Au incorporated on the C sublattice in orthorhombic Mo$_2$C (dimolybdenum carbide) (Pbcn, No. 60) was studied in r2SCAN, where its Bader charge of Au equals -1.06 e, its magnetic moment of Au equals 0 μB, its relaxation volume equals 17.8 Å³, its shortest Au-Mo distance equals 2.40 Å and its shortest Au-C distance equals 2.83 Å.
Within r2SCAN, an Au atom inserted into amorphous Ta$_4$N (geometry-optimized from the largest cavities, site average) (remark: a learned potential made the glass) is found to have a Bader charge of Au (at rest) of -1.64 e, a Bader volume of Au (at rest) of 21.8 Å³, a magnetic moment of Au (at rest) of 0 μB and a distance from Au to its nearest atom (at rest) of 2.61 Å.
An added Au atom in NbC (Fm-3m) (having taken the site of one C, which it pushed off) was studied in r2SCAN, where its Bader charge of Au equals -0.88 e, its magnetic moment of Au equals 0 μB, its relaxation volume equals 23.3 Å³, its shortest Au-C distance equals 2.20 Å and its shortest Au-Nb distance equals 2.50 Å.
an extra Au atom in amorphous La2O3 (charge -1, mean over cells' lowest sites) was studied in r2SCAN (remark: a learned potential made the glass), where its Bader charge of Au equals -0.70 e and its net spin moment equals 0.0 μB.